DFT results

[HSE] FePSe (Pmn21): magnetic moment = 0.3 μB per atom